PBEsol run on wurtzite GaN, scandium-on-gallium substitution (Sc(Ga)), 1 of 18 replaced (remark: doubtful) finished: imaginary refractive index (193 nm) = 1.440